Simulation summary

We ran hybrid DFT (HSE06) on tetragonal TaRb₂SeCl₅ [I4mm, #107] and found that its calculated smallest direct band-gap energy Eg,dir is 2.83 eV, its calculated band gap with SOC is 2.72 eV and its calculated spin-orbit-corrected direct band-gap energy is 2.72 eV.
We ran hybrid DFT (HSE06) on triclinic C₁₃H₁₃N₅S [P1̄, #2] and found that its calculated smallest direct band-gap energy Eg,dir is 3.67 eV and its calculated band gap with SOC is 3.60 eV.
When monoclinic PuSrRb₂O₄ [P2/m, #10] is calculated with DFT (r2SCAN), the calculated smallest direct band-gap energy Eg,dir is 1.48 eV and the calculated band gap with SOC is 1.16 eV.
We ran hybrid DFT (HSE06) on triclinic NiYF₆ [P1̄, #2] and found that its calculated smallest direct band-gap energy Eg,dir is 3.13 eV.
When CNGS (NbGa₃Ca₃Si₂O₁₄) is calculated with hybrid DFT (HSE06), the calculated smallest direct band-gap energy Eg,dir is 5.43 eV and the calculated band gap with SOC is 5.33 eV.
When orthorhombic TiAg₂BaS₄ [I222, #23] is calculated with hybrid DFT (HSE06), the calculated smallest direct band-gap energy Eg,dir is 1.26 eV and the calculated band gap with SOC is 1.26 eV.
When monoclinic ZnRbPO₄ [P2₁, #4] is calculated with hybrid DFT (HSE06), the calculated smallest direct band-gap energy Eg,dir is 5.70 eV and the calculated band gap with SOC is 5.70 eV.
We ran hybrid DFT (HSE06) on trigonal VKAsI₆ [P312, #149] and found that its calculated smallest direct band-gap energy Eg,dir is 2.60 eV and its calculated band gap with SOC is 2.43 eV.
We ran hybrid DFT (HSE06) on monoclinic InAc₂K₃S₆ [C2/m, #12] and found that its calculated smallest direct band-gap energy Eg,dir is 2.98 eV, its calculated band gap with SOC is 2.90 eV and its calculated spin-orbit-corrected direct band-gap energy is 2.90 eV.
We ran hybrid DFT (HSE06) on K2Mg(CO3)2·4H2O [P21/c] and found that its calculated smallest direct band-gap energy Eg,dir is 6.81 eV and its calculated band gap with SOC is 6.79 eV.
We ran hybrid DFT (HSE06) on CsRb2PuBr5 [Immm] and found that its calculated smallest direct band-gap energy Eg,dir is 0.81 eV.
We ran hybrid DFT (HSE06) on monoclinic CrCsP₂Se₆S [C2, #5] and found that its calculated smallest direct band-gap energy Eg,dir is 2.47 eV.
We ran hybrid DFT (HSE06) on triclinic C₂₂H₁₄N₈O₁₄ [P1̄, #2] and found that its calculated smallest direct band-gap energy Eg,dir is 2.89 eV and its calculated band gap with SOC is 2.82 eV.
When hexagonal V₃Sr₅O₁₃ [P6₃/m, #176] is calculated with hybrid DFT (HSE06), the calculated smallest direct band-gap energy Eg,dir is 3.50 eV.
When trigonal VCaKCl₆ [P3̄1c, #163] is calculated with r²SCAN+U+rVV10, the calculated smallest direct band-gap energy Eg,dir is 1.65 eV.
We ran r²SCAN+rVV10 on C12H12N6O8 [P21/c] and found that its calculated smallest direct band-gap energy Eg,dir is 2.72 eV.